Computed values

LAK on r2SCAN geometries gives an O atom (neighbours Ga at 1.87 Å (which has 5 O), In at 2.17 Å (5 O), In at 2.21 Å (6 O), In at 2.30 Å (5 O); 2.55 Å from the defect) at an O vacancy holding two H (charge 0; as two H on metals; the missing O was bonded to 3 In and 1 Ga; nearest metals In at 2.1 Å, Ga at 2.2 Å, In at 2.3 Å, In at 2.4 Å and In at 3.3 Å) in amorphous In-Ga oxide (In:Ga = 3:1) (remark: such values missed their lab check; a learned potential made the glass) a C_Q (e²qQ/h) of ¹⁷O of -2.18 MHz and a ηQ of 0.66.
ωB97M-V//ωB97X-D3(BJ) predicts that the gas-phase dissociation MgCp2(OH2)⁻ (rearranged) → MgCp(OH2)⁻ (as loosely held pieces) + Cp (remark: not checked against measurements; more diffuse functions might bind the anion more) has a ΔE_diss(0 K) of 2.44 eV.
transition-state theory on r2SCAN+rVV10 gives a lone In adatom on the dehydroxylated, siloxane-reconstructed α-quartz SiO2(0001) surface (remark: this method missed its lab check on barriers; the search for paths was incomplete; a saddle lies slightly off the traced path; the prefactor is assumed, and may be tenfold off; only a scale, as the barrier is under 3 kT) a single-path hopping rate in the most favorable direction at 25 °C of 4.1e+11 s⁻¹, a single-path hopping rate in the most favorable direction at 100 °C of 8.8e+11 s⁻¹, a single-path hopping rate in the most favorable direction at 250 °C of 2.3e+12 s⁻¹ and a single-path hopping rate in the most favorable direction at 400 °C of 4.2e+12 s⁻¹.
ωB97X-D3(BJ) predicts that the transition state of the gas-phase protolysis Ir(CH2CHCHCH2)Cp + N2H4 → Ir(CH2CHCHCH2)(NH2NH) + CpH (on the singlet potential energy surface) has an absolute frequency of the imaginary mode of 1525 1/cm and a q_Hirshfeld (first reactant fragment) of -0.22 e.
r²SCAN predicts that an As-vacancy defect near the interface of pseudomorphically strained Al0.25Ga0.75As on GaAs(001) (Al0.25Ga0.75As side of interface 1, d = 5.0 Å, NN = 1 Al + 3 Ga) (remark: one site in one model; includes a wider rearrangement of the stack; not converged with the cell's size; the same calculation in HSE06 missed its lab check) has a U_eff (q = -1) of 0.44 eV.
G0W0@ωB97X-D3(BJ)//ωB97X-D3(BJ) gives gaseous InMe3(PH3) (name: trimethyl(phosphine)indium) (remark: not checked against measurements) an electron binding energy of occupied level 2, numbered downward from the highest with degenerate levels taken together of 10.5 eV, an electron binding energy of occupied level 3, numbered downward from the highest with degenerate levels taken together of 13.2 eV, an electron binding energy of occupied level 4, numbered downward from the highest with degenerate levels taken together of 13.4 eV, an electron binding energy of occupied level 5, numbered downward from the highest with degenerate levels taken together of 14.8 eV, an electron binding energy of occupied level 6, numbered downward from the highest with degenerate levels taken together of 20.8 eV and an electron binding energy of occupied level 7, numbered downward from the highest with degenerate levels taken together of 21.1 eV.
LAK on r2SCAN geometries predicts that a Zn atom (bonded to 4 O; 3.75 Å from the defect) at an O vacancy holding one H (charge -1; as H on metal; the missing O was bonded to 1 Ga and 3 Zn; nearest metals Zn at 1.7 Å, Ga at 1.7 Å, Zn at 1.8 Å, Zn at 2.1 Å and Zn at 3.7 Å) in amorphous Ga-Zn oxide (Ga:Zn = 1:1) (remark: such values missed their lab check; a learned potential made the glass; it may ionize in a larger cell; metals trap two of the electrons) has a ⁶⁷Zn quadrupole coupling C_Q (eQV_zz/h) of 33.6 MHz.
RPBE on rescaled r2SCAN geometries gives the Mg-P pair (Mg on Cu's site and P on Cu's site) in Cu (Fm-3m) (108-site supercell) (remark: the same calculation in r2SCAN missed its lab check on indium's pairs in Cu and Ag) a maximum binding energy among the configurations examined (attraction positive) of 0.064 eV.
r2SCAN on HSE06 geometries predicts that the complex formed by a magnesium atom occupying a hafnium lattice site and an oxygen vacancy in HfO2 (No. 29) (q = -1, S = 1/2, 3-fold coordinated O site with a mean Hf–O distance of 2.10 Å, approximate C1 symmetry) (remark: the electron may be partly the host's own) has a total net spin on hafnium atoms of 0.51 electrons, a total net spin on magnesium atoms of 0.12 electrons and a total net spin on oxygen atoms of 0.37 electrons.
DD-PBE0 on HSE06 geometries gives a technetium atom occupying a magnesium lattice site in MgO (charge 0, spin 1/2, about D4h symmetry, nucleus: Tc with 6 O at 2.15 to 2.21 Å, part of the defect and with the most spin) (remark: not checked against measurements) an eQV_zz/h for the technetium-99 nucleus of 45.9 MHz.
r2SCAN+rVV10 gives a W atom (bonded to 6 Cl, and to Rh of the surface) of intact adsorbed WCl6 on bare Rh(111) (coverage 1.01 per nm²) (remark: at best metastable, as a reacted form is lower) a min. W-Cl bond distance of 2.34 Å, a max. W-Cl bond distance of 2.57 Å, a distance from adsorbate W to the bonded surface Rh atom of 2.55 Å and a Δz above the uppermost heavy atom of the adsorbate-free surface of 2.8 Å.
HSE06 on r2SCAN geometries predicts that an O atom (bonded to 1 In, 1 Ga and 2 Zn; 3.06 Å from the defect) at an O vacancy holding two H (charge +2; as one H on metal and a hydroxyl; the missing O was bonded to 1 In and 2 Zn; nearest metals Zn at 1.9 Å, Zn at 2.0 Å, In at 2.1 Å, In at 3.3 Å and Ga at 3.4 Å) in a-InGaZnO (In:Ga:Zn = 3:1:2) (remark: such values missed their lab check; a learned potential made the glass; the sign means little, as η is near 1) has a C_Q (e²qQ/h) of ¹⁷O of -2.02 MHz.